monoclinic HfO2 in P21/c, F on O's site next to interstitial H, on the O site with 3 Hf neighbours at a mean 2.08 Å, net spin 1 μB at charge +1 and 0 μB at charge 0, in a metastable form at charge +1
functional: HISS
remark: one charge is never the lowest (negative U); this method missed its lab check
E(+1/0) - E_VBM: 2.78 eV
donor ionization energy (+1/0): 3.79 eV

amorphous In-Ga-O with In:Ga = 1:2, O atom (bonded to 3 Ga; 3.17 Å from the defect) at interstitial H (charge -1; as a hydroxyl; nearest metals In at 2.6 Å, In at 2.8 Å, Ga at 2.9 Å, Ga at 3.0 Å and Ga at 3.4 Å)
functional: r2SCAN meta-GGA
remark: such values missed their lab check; a learned potential made the glass; metals trap two of the electrons, and in HSE06 such forms are almost never as stable as charge +1
C_Q(¹⁷O): 2.99 MHz
electric field gradient asymmetry parameter: 0.14

SiOC(CH₃)(CHC(CH₃)(O))(a) fragmentation to acac(a) + Si(a) on (211)-oriented rhodium, acac: acetylacetonate
functional: r2SCAN+rVV10//rev-vdW-DF2
remark: the same calculation in rev-vdW-DF2 missed its lab check; the slab's lower magnetic state isn't used
activation energy from the adsorbed reactant: 1.00 eV

amorphous In-Ga-Zn-O (In:Ga:Zn = 2:1:1), O atom (bonded to 2 In, 1 Ga and 1 Zn at 2.03 to 2.22 Å), no defects, quench #1
functional: HSE06 on r2SCAN geometries
remark: such values missed their lab check; a learned potential made the glass
C_Q(¹⁷O): -3.15 MHz

P at the Σ3 (112)[1-10] symmetric tilt grain boundary (coherent twin) in bcc Mo, 1.37 solute atoms per nm²
functional: r2SCAN meta-GGA
remark: this method missed its lab check
segregation energy at the most stable site, relative to the most stable site in bulk Mo (negative = bound): -0.47 eV

Al(Me-amd)Cl2 adsorbed on Al-terminated θ-CuAl2(001), Me-amd: N,N'-dimethylacetamidinate
functional: rev-vdW-DF2
internal C-C bond length of the adsorbate: 1.52 angstrom
longest Al–Cl bond in the adsorbed species: 2.51 angstrom

low-density a-InGaZnO₄ model with ρ = 4.75 g·cm⁻³, O atom (bonded to 2 In and 1 Ga; 2.92 Å from the defect) at interstitial H (charge +1; as a hydroxyl; nearest metals In at 2.5 Å, In at 2.5 Å, Zn at 2.6 Å, In at 2.7 Å and In at 2.7 Å)
functional: LAK on r2SCAN geometries
remark: such values missed their lab check; a learned potential made the glass
C_Q(¹⁷O): 3.91 MHz

chlorine substituting for oxygen in amorphous indium gallium zinc oxide (In:Ga:Zn = 1:1:2)
functional: HSE06 hybrid DFT
remark: a learned potential made the glass; not checked against measurements
site-to-site standard deviation of the oxygen vacancy filling energy (from ½Cl₂, charge +2 → +1, E_F at the conduction band minimum): 0.68 eV

cod adsorbed on Si-terminated IrSi(011) (axes b < a < c), cod: 1,5-cyclooctadiene
functional: rev-vdW-DF2
shortest C–Ir bond length between adsorbate and surface: 2.25 angstrom
shortest C–Si bond length between adsorbate and surface: 1.88 angstrom
longest C-C bond length in the adsorbate: 1.55 angstrom

Si, complex formed by an Au substitutional and a Te substitutional, total spin moment of 2 μB in the +1 charge state and 1 μB in the 0 charge state
functional: HSE06 + one-dimensional multiphonon theory
remark: the spin is unsure; from an extrapolated curve; such values missed their lab check badly, and real capture can be far faster
direct MPE hole capture cross section at 300 K (initial charge 0): 2.2e-16 cm²
direct MPE hole capture cross section at 150 K (initial charge 0): 8.8e-18 cm²
direct MPE hole capture cross section at 450 K (initial charge 0): 8.7e-16 cm²
hole capture coefficient C_p at 300 K by direct multiphonon capture, initial charge state 0: 3.4e-09 cm³/s
apparent activation energy E_σ for hole capture at charge 0, from the cross-section near 300 K: 0.10 eV

vacant Ga site with added H near the interface between amorphous Al₂O₃ and the amorphous InGa₃Zn₂O₈ beneath it, z = 2.2 Å into amorphous InGa₃Zn₂O₈, with z = 0 at interface 1
functional: HISS
remark: one site in one model; includes a wider rearrangement of the stack; not checked against measurements
detachment energy of hydrogen as a free atom, with the charge state staying at +1: 4.99 eV
detachment energy of hydrogen as a free atom, with the charge state staying at 0: 4.58 eV
energy required to remove the H atom to a free atom, with the Fermi level at midgap of amorphous InGa₃Zn₂O₈: 4.63 eV

MoO₂Cl₂ adsorbate on a free graphene layer, 0.77 intact molecules per nm²
functional: r2SCAN+rVV10
slab deformation energy: 0.00 eV
adsorbate contribution to the deformation energy: 0.00 eV
interaction energy between the deformed adsorbate and the deformed surface: -0.39 eV
non-local dispersion part of the adsorption energy: -0.26 eV
zero-point energy change upon adsorption (ΔZPE): 0.01 eV
highest adsorbate harmonic frequency: 1025 cm⁻¹

AlMe3 adsorbed on GaN(0001), with H on three in four of the top Ga atoms, 0.95 intact molecules per nm²
functional: r2SCAN+rVV10
remark: the slab has an unscreened polarization field; a bond of the surface opens
net charge of the adsorbed species by Bader partitioning: 0.33 e
E_vac(after adsorption) − E_vac(before adsorption): -1.00 eV

bare Si₀.₅Ge₀.₅(100) in the p(2×2) buckled-dimer reconstruction, (tert-butyl)phosphine adsorbed, at a gas pressure of 10 Pa, in a 1.22 nm² simulation cell
functional: transition-state theory on optB88-vdW//r2SCAN+rVV10
remark: not checked against measurements; one random arrangement of the alloy
log10(equilibrium coverage) of the molecularly adsorbed species at 250 °C, as a fraction of sites and with reactions neglected: 0.0

amorphous SiO₂ with a surface OH concentration of 4.1 per nm², reaction O-H* + O-AlMe2* → (O)2AlMe* + CH4 (later ligand exchange; following O-H* + AlMe3 → O-AlMe2* + CH4; the grafted Al is bonded to one O and one OH of the surface), 1.45 nm² surface cell
functional: transition-state theory on r2SCAN+rVV10
remark: this method missed its lab check on barriers; a higher saddle may lie on the way; one patch of a glass that a learned potential made
log10 k (k in s⁻¹) at 100 °C: 5.7
log10 k (k in s⁻¹) at 200 °C: 7.1
log10 k (k in s⁻¹) at 300 °C: 8.0
log10 k (k in s⁻¹) at 400 °C: 8.7

the gas-phase ion-pair formation e⁻ + ZrCl2(OH) → ZrCl2⁺ + OH⁻ + e⁻
functional: CCSD(T)//ωB97X-D3(BJ)
remark: not checked against measurements
minimum energy thermochemically required for the reaction at 0 K: 11.25 eV

tetragonal Mo₂N in #141, Mn diffusing by the vacancy mechanism, Mo-substitutional, in a pair with V_Mo, rich limits at Δμ_i = 0 or zero vacancy formation energy, whichever is reached first, without other compounds
functional: optB86b-vdW on r2SCAN geometries
remark: the same calculation in r2SCAN missed its lab check; the host's order may not be its lowest; the perfect host can distort, which makes this less sure; may not be converged with the cell's size; a lower path may be missing; diffusion in real samples may be far faster
E_a for diffusion, equilibrium c_v, Mo-rich: 2.93 eV
E_a for diffusion, equilibrium c_v, N-rich: 2.67 eV

the gas-phase dissociative ionization e⁻ + RhCp(CO) → RhCp + CO⁺ + 2 e⁻
functional: r2SCAN-D4//ωB97X-D3(BJ)
remark: not checked against measurements; a ground state's spin is unsure
minimum energy thermochemically required for the reaction at 0 K: 16.16 eV

cubic RuAl in #221, (210) facet, unreconstructed stepped surface with (110) terraces, edge termination ranked second in stability by PBEsol at midpoint chemical potentials, minimum coordination number 8 (on Ru), Al-deficient by 0.5 atoms per period vs. bulk and terraces
functional: LDA on rescaled PBEsol geometries
remark: not checked against measurements
E_surf (chemical potentials midway between the pure elements' limits): 3.6 J/m²

gaseous Zn(SMe)2, name: bis(methanethiolato)zinc
functional: ωB97M-V//ωB97X-D3(BJ)
E(cation//cation) − E(cation//neutral): -0.18 eV

neutral complex [SbF₂(OH)(H₂O)₂] in water, distorted square-based pyramid, 2S+1 = 1
functional: ωB97M-V/SMD//B3LYP-D4 with no outer waters
IAO partial charge of Sb: 1.72 e
average intrinsic atomic orbital (IAO) charge per F ligand: -0.68 e
⟨q_IAO⟩ of the H₂O ligands: 0.08 e
net IAO charge on coordinated hydroxide: -0.53 e
intrinsic atomic orbital (IAO) charge of the most positive hydrogen: 0.423 e

interstitial H solute at the [11̄0] Σ11 (113) symmetric tilt grain boundary in C1 CoSi₂, one impurity atom per 0.94 nm²
functional: DFT (PBEsol)
remark: not checked against measurements; the fracture surfaces are metastable
solute-induced change in the work of separation per solute atom in the Rice-Wang model, solute staying where cleavage leaves it (negative = embrittling): -0.74 eV

alpha-Ga2O3 in R-3c, Gd on Ga's site, with the pure elements as reservoirs
functional: rev-vdW-DF2 with HSE06 band edges
remark: the guest's 4f shell is frozen; not checked against measurements
defect formation enthalpy with the Fermi energy at midgap: -2.30 eV
stable charge state q at midgap E_F: 0.00 e

CHICO/Ru(0001)
functional: optB88-vdW//rev-vdW-DF2
remark: the same calculation in rev-vdW-DF2 missed its lab check; some starts fell apart, so it may be short-lived
E_ads (negative if bound): -3.15 eV
ΔE_f [H₂O(g)/CH₄(g)/HI(g)/H₂(g) reference]: 1.35 eV

ScNi4As2 in P42/mnm, r2SCAN structure
functional: r2SCAN meta-GGA
average carrier speed at the Fermi level: 3.01 ×10⁵ m/s

hydroxylated wurtzite ZnO(0001), with 5.6 bridging OH per nm², reaction O-H* + Zr(NMe2)4 → O-Zr(NMe2)3* + HNMe2 (first ligand exchange), 1.08 nm² cell
functional: rev-vdW-DF2//r2SCAN+rVV10
remark: not checked against measurements; other bonds change too; the polar slab has an unscreened field
E_rxn (separated products vs. separated reactants): -2.69 eV
reaction energy excluding product desorption (separated reactants to adsorbed products): -3.04 eV
desorption energy of the volatile product: 0.35 eV

β-Si3N4 in P63/m, interstitial H, charge 0, spin 1/2, about C3h symmetry, nucleus: Si with 4 N at 1.73 to 1.74 Å, 3.06 Å from the atom with the most spin, mean of 6 alike
functional: DD-PBE0 on HSE06 geometries
remark: this charge is never the stable one
site spin magnetisation (Voronoi-cell integration): 0.000 electrons

Ta₂I₁₀ (solid), 1-formula-unit primitive cell of a hypothetical P1̄ molecular crystal, packed as in the analogous Nb compound
functional: rev-vdW-DF2
remark: this method missed its lab check on differences between like compounds; melting and decomposition are ignored; the crystal's vibrations may need more k-points; this functional's sublimation energies depend on the pseudopotentials
decadic logarithm of the saturation pressure p_sat in Pa at 25 °C: -8.4
decadic logarithm of the saturation pressure p_sat in Pa at 225 °C: 1.1
decadic logarithm of the saturation pressure p_sat in Pa at 275 °C: 2.4
decadic logarithm of the saturation pressure p_sat in Pa at 325 °C: 3.4
T_sub(P_vap = 1 Torr): 538 K

cubic GaAs in #216, substitutional As on the Ga sublattice at an anti-phase boundary on (110), after in-plane rigid-body translation from the ideal configuration, in the 0 charge state
functional: r2SCAN (VASP)
remark: not checked against measurements; the reference site may not be converged
segregation energy at the site closest to the fault plane (negative = bound): -0.335 eV

aqueous cleavage of the Si-Si bond of SiF-Si across the dimer of a nine-atom cage cut from Si(100) and capped with H (a cluster model of silicon) by HF, 1 M etchant, 3 more waters treated explicitly, associative channel
functional: r2SCAN-D4/SMD//B3LYP-D4
remark: this method missed its lab check; in ωB97M-V/SMD it lies below a neighboring minimum, so is no barrier from that side
free energy of the H-transfer transition state TS3 relative to the isolated reactants at 25 °C: 46.2 kJ mol⁻¹

one extra H2O molecule (intact or dissociated into two OH groups) in amorphous In-Ga-Zn-O (In:Ga:Zn = 2:3:1), at a site beside a void where it rests at charge 0 as two hydroxyls, with O bonded to Ga at 2.03 Å, In at 2.29 Å, In at 2.57 Å, and O bonded to Zn at 2.08 Å, In at 2.16 Å, Ga at 2.28 Å
functional: HSE06 (relaxed in HSE06)
remark: a learned potential made the glass; not checked against measurements, and a related check on crystals missed; one site in one model
energy difference ΔE (two hydroxyls minus intact molecule): -0.46 eV

C₂H₆ adsorbed on germanium (100)-(2×1) terminated with one Cl per dimer atom, 0.78 intact molecules per nm²
functional: HSE06-D3//r2SCAN+rVV10
remark: not checked against measurements
adsorption energy E_ads (negative = exothermic): -0.18 eV